{"formula": "a-SiCN:H (39 at.% H, Si36N22C28H54)", "case": "one Kr atom, at one cell's lowest site, centred 2.37 Å from the nearest atom of the undisturbed glass, closest contact Kr to H 2.42 Å", "xc": "PBE0-D3(BJ) on r2SCAN+rVV10 geometries", "remark": "not checked against measurements; the glass is a bond-switching model", "E(host + dissolved gas) − E(host) − E(free gas) [eV]": -0.06}
{"formula": "TiN", "sg": "Fm-3m, #225", "case": "Cu-for-Ti substitution (CuTi), rich limits set by the pure elements or spontaneous vacancies, ignoring other compounds", "xc": "RPBE on r2SCAN geometries", "remark": "not checked against measurements", "Cu impurity formation energy in the Ti-rich limit, referenced to bulk Cu [eV]": 3.44, "Cu impurity formation energy in the N-rich limit, referenced to bulk Cu [eV]": 1.67}
{"formula": "NbAl3", "sg": "I4/mmm, #139", "case": "O interstitial (O(i)), most stable site, O next to 5 Al and 1 Nb, O taken from H2O with release of H2", "xc": "r2SCAN+rVV10 on rescaled r2SCAN geometries", "remark": "not checked against measurements", "heat of solution without zero-point correction [eV]": 0.81, "solution energy including r2SCAN zero-point energy [eV]": 0.57}
{"formula": "TiAl3", "sg": "I4/mmm", "case": "Pt on Al's site, the lowest of the inequivalent sites, rich limits set by the pure elements or spontaneous vacancies, ignoring other compounds", "xc": "RPBE on r2SCAN geometries", "remark": "not checked against measurements", "Pt impurity formation energy in the Ti-rich limit, referenced to bulk Pt [eV]": -1.35, "Pt impurity formation energy in the Al-rich limit, referenced to bulk Pt [eV]": -0.84}
{"formula": "an extra Al atom in amorphous TaB2", "case": "relaxed from the largest voids, mean over sites", "xc": "r²SCAN", "remark": "not checked against measurements; a learned potential made the glass; the glass settled further at some sites", "solution energy with bulk aluminum as the reference state [eV]": 0.51}
{"formula": "Si3N4 in the amorphous state", "case": "one N2 molecule, at one cell's lowest site, centred 2.61 Å from the nearest atom of the undisturbed glass, closest contact N to Si 2.21 Å", "xc": "r2SCAN+rVV10", "remark": "not checked against measurements; a learned potential made the glass; for the intact gas, which may also react with the glass", "E(host + dissolved gas) − E(host) − E(free gas) [eV]": 0.57, "zero-point energy (ZPE) contribution to the energy of solution [eV]": 0.08}
{"formula": "Ta4N3", "sg": "I4/mmm, #139", "case": "W interstitial (W(i)), an ordered alloy", "xc": "optB86b-vdW on r2SCAN geometries", "remark": "not checked against measurements", "impurity formation energy of W with μ_W = E_bulk(W) [eV]": 8.80}
{"formula": "Nb2O5 in the amorphous state", "case": "one Ar atom, at one cell's lowest site, centred 2.98 Å from the nearest atom of the undisturbed glass, closest contact Ar to O 3.15 Å", "xc": "PBE0-D3(BJ) on r2SCAN+rVV10 geometries", "remark": "not checked against measurements; a learned potential made the glass; bonds of the glass change", "E(host + dissolved gas) − E(host) − E(free gas) [eV]": -0.19}
{"formula": "Pd", "sg": "Fm-3m, #225", "case": "N interstitial (N(i)), most stable site, N taken from N2 gas", "xc": "r2SCAN+rVV10 on rescaled r2SCAN geometries", "remark": "the same calculation in r2SCAN missed its lab check on heats of solution; run without spin, though r2SCAN would give the crystal moments", "heat of solution without zero-point correction [eV]": 1.19, "solution energy including r2SCAN zero-point energy [eV]": 1.20}
{"formula": "Ti2N", "sg": "P42/mnm", "case": "O trapped at a vacancy of N, O next to 6 Ti, including the vacancy's formation, O taken from H2O with release of H2, removed N referred to the pure element", "xc": "r²SCAN", "remark": "not checked against measurements", "heat of solution without zero-point correction [eV]": 1.00, "ZPE-corrected solution energy [eV]": 0.78}
{"formula": "single In impurity atom in a bond-switched amorphous SiO2 network at ordinary density", "case": "charge 0, mean over cells' lowest sites", "xc": "DD-PBE0 on r2SCAN geometries", "remark": "not checked against measurements; the glass is a bond-switching model", "solution energy relative to an isolated In atom [eV]": 0.04}
{"formula": "Mo2N", "sg": "I41/amd", "case": "Si on Mo's site, rich limits set by the pure elements or spontaneous vacancies, ignoring other compounds", "xc": "r²SCAN", "remark": "not checked against measurements; the host's order may not be its lowest; the perfect host can distort, which makes this less sure; may not be converged with the cell's size", "Si impurity formation energy in the Mo-rich limit, referenced to bulk Si [eV]": 0.21, "Si impurity formation energy in the N-rich limit, referenced to bulk Si [eV]": 0.19}
{"formula": "an extra Ir atom in amorphous Hf41Si11N48", "case": "relaxed from the largest voids, mean over sites", "xc": "r²SCAN", "remark": "not checked against measurements; a learned potential made the glass", "solution energy with bulk iridium as the reference state [eV]": -0.76}
{"formula": "TaN", "sg": "P-6m2, #187", "case": "C interstitial (C(i)), most stable site, C taken from CH4 with release of H2", "xc": "r2SCAN+rVV10 on rescaled r2SCAN geometries", "remark": "not checked against measurements", "heat of solution without zero-point correction [eV]": 7.26, "solution energy including r2SCAN zero-point energy [eV]": 6.74}
{"formula": "CoSi2", "sg": "Fm-3m", "case": "interstitial Li", "xc": "RPBE on r2SCAN geometries", "remark": "not checked against measurements", "impurity formation energy of Li with μ_Li = E_bulk(Li) [eV]": -0.13}
{"formula": "RuAl", "sg": "Pm-3m, #221", "case": "V_Al–Cl complex, Cl next to 8 Ru and 6 Al, including the vacancy's formation, Cl taken from Cl2 gas, removed Al referred to the pure element", "xc": "RPBE on rescaled r2SCAN geometries", "remark": "not checked against measurements", "heat of solution without zero-point correction [eV]": 4.56, "solution energy including r2SCAN zero-point energy [eV]": 4.57}
{"formula": "bond-switching model of amorphous SiO2 at normal density", "case": "one He atom, at one cell's lowest site, centred 2.93 Å from the nearest atom of the undisturbed glass, closest contact He to O 2.94 Å", "xc": "r2SCAN on r2SCAN+rVV10 geometries", "remark": "not checked against measurements; the glass is a bond-switching model", "E(host + dissolved gas) − E(host) − E(free gas) [eV]": 0.00}
{"formula": "BPSG (Si28B6P4O75 model, Si:B:P = 14:3:2)", "case": "one CO molecule, at one cell's lowest site, centred 2.86 Å from the nearest atom of the undisturbed glass, closest contact C to O 2.87 Å", "xc": "rev-vdW-DF2 on r2SCAN+rVV10 geometries", "remark": "not checked against measurements; the glass is a bond-switching model", "E(host + dissolved gas) − E(host) − E(free gas) [eV]": -0.22}
{"formula": "an extra Ru atom in phosphosilicate glass with one P to eight Si", "case": "charge -1, Fermi level at mid-gap, mean over cells' lowest sites", "xc": "PBEsol on r2SCAN geometries", "remark": "not checked against measurements; the glass is a bond-switching model", "solution energy with bulk ruthenium as the reference state [eV]": 5.75, "solution energy relative to an isolated Ru atom [eV]": -2.01}
{"formula": "Ti5Si3", "sg": "P63/mcm", "case": "Na on Si's site", "xc": "PBEsol on r2SCAN geometries", "remark": "not checked against measurements", "Na impurity formation energy, referenced to bulk Na and bulk Si [eV]": 5.83}
{"formula": "organosilicate glass (SiCOH) with one methyl group to each Si (modelled as Si22C22O33H66)", "case": "one H2O molecule, at one cell's lowest site, centred 1.33 Å from the nearest atom of the undisturbed glass, closest contact H to O 1.87 Å", "xc": "r2SCAN+rVV10", "remark": "not checked against measurements; the glass is a bond-switching model", "E(host + dissolved gas) − E(host) − E(free gas) [eV]": -0.58, "zero-point energy (ZPE) contribution to the energy of solution [eV]": 0.09}
{"formula": "TaC", "sg": "Fm-3m, #225", "case": "Mn-for-Ta substitution (MnTa)", "xc": "r²SCAN", "remark": "not checked against measurements", "Mn impurity formation energy, referenced to bulk Mn and bulk Ta [eV]": 1.88}
{"formula": "one additional Li atom in an sp²-bonded amorphous BN network", "case": "charge +1, Fermi level at mid-gap, mean over cells' lowest sites", "xc": "r²SCAN", "remark": "not checked against measurements; the glass is a bond-switching model; the glass settled further in some cells", "solution energy with bulk lithium as the reference state [eV]": -1.66, "solution energy relative to an isolated Li atom [eV]": -3.24}
{"formula": "NiSi", "sg": "Pnma, #62", "case": "Co-for-Si substitution (CoSi)", "xc": "PBEsol on r2SCAN geometries", "remark": "not checked against measurements", "Co impurity formation energy, referenced to bulk Co and bulk Si [eV]": 2.10}